| Compound | System | Method | Remark | Average cation Bader charge in cation layer 7 [e] | Average cation Bader charge in cation layer 8 [e] |
|---|---|---|---|---|---|
| ferroelectric o-phase (Pca21) Hf0.5Zr0.5O2 (001) layer between two grounded Ti-terminated TiN (111) contacts | 8 cation planes thick, ordered alloy, rock-salt TiN strained to fit the film, abrupt single-domain model, polarization counted from cubic fluorite, with Zr in place of all the outermost cations at its top interface, polarized away from the top interface, planes counted from the interface that the polarization points away from | r2SCAN+rVV10 | not checked against measurements; the film became distorted at an interface | 2.54 | 1.96 |
| (0001)-oriented wurtzite AlN between short-circuited titanium-terminated TiN(111) electrodes | 8 cation planes thick, rock-salt TiN strained to fit the film, abrupt single-domain model, with 1 N added for each outermost cation at its top interface, polarized toward the top interface, planes counted from the interface that the polarization points away from | r2SCAN+rVV10 | not checked against measurements | 2.40 | 2.40 |
| (0001)-oriented wurtzite Al0.67Sc0.33N between short-circuited titanium-terminated TiN(111) electrodes | 8 cation planes thick, ordered alloy with zigzag chains of the rarer cation, rock-salt TiN strained to fit the film, abrupt single-domain model, polarized from bottom to top, with one added N atom in the layer of cation plane 2 from the bottom, one per 55 Å², neutral cell, planes counted from the interface that the polarization points away from | r2SCAN+rVV10 | not checked against measurements; the electrode is strained by up to 5.6% | 2.22 | 1.76 |
| short-circuited Nb(110)/Pca2_1-Hf0.5Zr0.5O2(001)/Nb(110) heterostructure | 8 cation planes thick, ordered alloy, bcc Nb strained to fit the film, abrupt single-domain model, polarization counted from cubic fluorite, polarized from bottom to top, with one O moved from the film's outermost layer into the electrode at the top interface, one per 79 Å², neutral cell, planes counted from the interface that the polarization points away from | r2SCAN+rVV10 | not checked against measurements | 2.66 | 2.08 |
| short-circuited W(110)/Pca2_1-ZrO2(001)/W(110) heterostructure | 8 cation planes thick, bcc W strained to fit the film, abrupt single-domain model, polarization counted from cubic fluorite, with 1/2 N added for each outermost cation at its top interface, polarized toward the top interface, planes counted from the interface that the polarization points away from | r2SCAN+rVV10 | not checked against measurements | 2.68 | 2.45 |